{"formula": "reconstructed fluorinated monoclinic ZrO₂(-111) surface bearing F, after adsorption of 6.0 HF/nm²", "case": "1.33 nm² supercell", "xc": "r2SCAN+rVV10", "remark": "a rebuilt layer, which a real surface needn't reach; from a provisional projection", "mean ICOHP of the intact back bonds to F before the modification (lifted surface Zr bonded to 2 F of the added atoms) [eV]": -3.72, "mean ICOHP of the intact back bonds to F after the modification (lifted surface Zr bonded to 2 F of the added atoms) [eV]": -3.37}